First-principles data

tetragonal hafnium oxide, (001) plane strained biaxially by +1.5%, remaining dimensions unchanged by DFT (PBEsol) => mean nearest-neighbor separation 2.070 Å, smallest first-neighbour distance of hafnium 2.070 Å, maximum distance from Hf to its first-shell neighbors 2.070 Å
orthorhombic Pb₃SnTi₂O₉ (space group Cmmm) by PBEsol+U => effective mass of electrons 0.34 mₑ